DFT results

Within r²SCAN, SnAg3F7 in Cm, #8 is found to have a mean distance between the tin site and the 7 closest atoms of 2.040 Å.